Calculated properties

## amorphous mixed oxide of indium, gallium and zinc in the atomic proportions 2:1:1, O atom (bonded to 2 In and 1 Ga at 1.81 to 2.09 Å), defect-free, quenched sample 5
r²SCAN results
remark: such values missed their lab check; a learned potential made the glass
¹⁷O C_Q: 4.37 MHz
electric-field-gradient (EFG) asymmetry η: 0.34

## a-InGaZnO₄, O atom (bonded to 2 In and 1 Ga; 3.31 Å from the defect) at an O vacancy (charge +2; the missing O was bonded to 1 In and 2 Ga; nearest metals Ga at 1.9 Å, Ga at 2.2 Å, In at 2.3 Å, Zn at 2.8 Å and Zn at 2.9 Å)
r²SCAN results
remark: such values missed their lab check; a learned potential made the glass
¹⁷O C_Q: 5.19 MHz
electric-field-gradient (EFG) asymmetry η: 0.62

## amorphous mixed oxide of indium, gallium and zinc in the atomic proportions 1:3:6, O atom (bonded to 1 Ga and 3 Zn at 1.93 to 2.05 Å), defect-free, quenched sample 3
r2SCAN with semicore states results
remark: such values missed their lab check; a learned potential made the glass
¹⁷O C_Q: 2.56 MHz

## amorphous In-Ga-Zn oxide (In:Ga:Zn = 3:1:2), O atom (bonded to 1 In, 1 Ga and 1 Zn; 3.69 Å from the defect) at an O vacancy (charge 0; the missing O was bonded to 3 In; nearest metals In at 1.3 Å, In at 1.9 Å, In at 2.6 Å, In at 3.6 Å and Zn at 3.8 Å)
r²SCAN results
remark: such values missed their lab check; a learned potential made the glass
¹⁷O C_Q: -4.49 MHz
electric-field-gradient (EFG) asymmetry η: 0.53

## amorphous mixed oxide of indium, gallium and zinc in the atomic proportions 2:1:2, O atom (bonded to 3 In and 1 Ga at 1.82 to 2.31 Å), defect-free, quenched sample 3
LAK on r2SCAN geometries results
remark: such values missed their lab check; a learned potential made the glass
¹⁷O C_Q: -2.23 MHz

## amorphous In-Ga-Zn oxide (In:Ga:Zn = 5:1:6), O atom (bonded to 2 In and 2 Zn at 1.99 to 2.36 Å), defect-free, quenched sample 4
r²SCAN results
remark: such values missed their lab check; a learned potential made the glass
¹⁷O C_Q: 3.20 MHz
electric-field-gradient (EFG) asymmetry η: 0.56

## a-Ga₂O₃, O atom (bonded to 3 Ga; 3.59 Å from the defect) at an O vacancy holding one H (charge +1; as H on metal; the missing O was bonded to 3 Ga; nearest metals Ga at 1.7 Å, Ga at 1.9 Å, Ga at 2.5 Å, Ga at 3.1 Å and Ga at 3.5 Å)
LAK on r2SCAN geometries results
remark: such values missed their lab check; a learned potential made the glass
¹⁷O C_Q: 5.37 MHz

## amorphous In-Ga-Zn oxide (In:Ga:Zn = 1:1:4), O atom (bonded to 1 In, 1 Ga and 2 Zn; 2.94 Å from the defect) at interstitial H (charge -1; as H on metal; nearest metals In at 1.8 Å, Ga at 2.4 Å, Zn at 2.6 Å, Zn at 2.7 Å and Ga at 3.3 Å)
HSE06 on r2SCAN geometries results
remark: such values missed their lab check; a learned potential made the glass; usually not the lowest form at this charge; the sign means little, as η is near 1
¹⁷O C_Q: 2.93 MHz